First-principles data

the gas-phase dissociation HfCl2(NH2)⁻ → HfCl(NH2) + Cl⁻ by ωB97M-V//ωB97X-D3(BJ) (remark: not checked against measurements; the spin-orbit correction may lower a closed shell slightly too much) => ΔE_diss(0 K) 2.49 eV
the gas-phase dissociation VOBr⁺ → VBr + O⁺ by ωB97M-V//ωB97X-D3(BJ) (remark: not checked against measurements) => ΔE_diss(0 K) 11.24 eV